With DFT (r2SCAN), we obtain for Dy5W(BO3)6 (P-1) (remark: 4f moments left out; the magnetic order is undecided) a largest local moment of 1.52 Bohr magnetons, a μ0M of 0.10 T and an energy of the lowest non-ferromagnetic order relative to the ferromagnetic state of -0.3 meV per magnetic atom.